formula  symmetry  system  method  remark  result
ordered Hf$_{0.25}$Zr$_{0.75}$CoNiIn  P$\bar{4}$3m  -  r2SCAN  -  density of states within about 0.4 eV of the Fermi level 0.287 states/eV per atom; spin polarisation near the Fermi level 37.43 %; largest spin moment on one atom 1.590 μB
Mo$_{3}$SSe$_{3}$Te$_{2}$  Cm  -  r²SCAN+rVV10  doubtful: it includes the strain energy of another functional's geometry  formation energy -0.5 eV per atom
In$_{3}$Sc$_{2}$P$_{5}$  R$\bar{3}$m  -  PBEsol  -  volume 20 Å³ per atom
ordered InBr$_{0.8}$I$_{0.2}$  C2/m  shear strain of +2.4% between the [001] and [010] directions  WC  doubtful  hole mass (harmonic mean over directions) 0.231 m_e